crystal  case  method  remark  result
amorphous SiO2 with 4.1 OH/nm²  reaction O-H* + InMe3 → O-InMe2* + CH4 (InMe3 = trimethylindium) at a full inhibitor layer of (dimethylamino)trimethylsilane (bound by SiMe3(NMe2) + H* → SiC3H9* + C2H7N; 2.8 per nm²), 1.45 nm² periodic slab, gas held at 10 Pa  transition-state theory on r2SCAN+rVV10  not checked against measurements; one patch of a glass that a learned potential made; the slab has a lower form; with estimated vibrations  Arrhenius activation energy for reaction from the adsorbed state (250 °C) 1.09 eV; log10 of the prefactor of the reaction from the adsorbed state in s⁻¹ at 250 °C 9.5; lg(k/s⁻¹) for the reaction starting from the adsorbed state, 250 °C -1.1; decadic logarithm of the reverse reaction rate constant, k in s⁻¹, at 250 °C -4.1; log10 of the reactive uptake coefficient at 250 °C -12.6
clean Co(0001)  reaction Hf(NMe2)4 → C8H23HfN4* + H* (by C-H scission; Hf(NMe2)4 = tetrakis(dimethylamido)hafnium) at a full inhibitor layer of 3-hexyne (bound by hexyne → C6H9* + ½ H2; 3.4 per nm²), 1.47 nm² periodic slab, gas held at 10 Pa  transition-state theory on r2SCAN+rVV10  not checked against measurements; a higher saddle may lie on the way; with estimated vibrations  Arrhenius activation energy for reaction from the adsorbed state (250 °C) 2.22 eV; log10 of the prefactor of the reaction from the adsorbed state in s⁻¹ at 250 °C 9.9; lg(k/s⁻¹) for the reaction starting from the adsorbed state, 250 °C -11.4; log10 of the reactive uptake coefficient at 250 °C -24.3
bare Mo(110)  reaction MoCp2H2 → MoH(C5H5)2* + H* (MoCp2H2 = bis(cyclopentadienyl)dihydridomolybdenum) at a full inhibitor layer of acetic acid (bound by AcOH → C2H3O* + O* + ½ H2; 3.9 per nm²), 1.54 nm² cell, gas at 10 Pa  transition-state theory on r2SCAN+rVV10  not checked against measurements; a higher saddle may lie on the way; a spectator ligand has slipped on or left its metal; with estimated vibrations  Arrhenius activation energy for reaction from the adsorbed state (250 °C) 0.10 eV; log10 of the prefactor of the reaction from the adsorbed state in s⁻¹ at 250 °C 13.1; lg(k/s⁻¹) for the reaction starting from the adsorbed state, 250 °C 12.1; decadic logarithm of the reverse reaction rate constant, k in s⁻¹, at 250 °C 8.6; log10 of the reactive uptake coefficient at 250 °C -3.5
clean W(110)  reaction Mo(PhEt)2 → C16H19Mo* + H* (by C-H scission; Mo(PhEt)2 = bis(ethylbenzene)molybdenum) at a full inhibitor layer of pyridine (bound by pyridine → C5H4N* + ½ H2; 4.7 per nm²), 1.48 nm² periodic slab, gas held at 10 Pa  transition-state theory on r2SCAN+rVV10  not checked against measurements; the inhibitors move aside, over an unknown barrier; with estimated vibrations  Arrhenius activation energy for reaction from the adsorbed state (250 °C) 1.69 eV; log10 of the prefactor of the reaction from the adsorbed state in s⁻¹ at 250 °C 11.6; lg(k/s⁻¹) for the reaction starting from the adsorbed state, 250 °C -4.6; decadic logarithm of the reverse reaction rate constant, k in s⁻¹, at 250 °C 6.6